DFT results

Q: What does the study of adsorption in HSE06+D4 (starting from r2SCAN's structures) give for the (101) surface of TiNiGe (space group Pnma)?
A: The adsorption energy ΔE_N calculated with HSE06+D4 is -2.42 eV, the adsorption energy ΔE_O calculated with HSE06+D4 is -2.75 eV and the ΔE_N* − ΔE_O* at the HSE06-D4 level is 0.329 eV.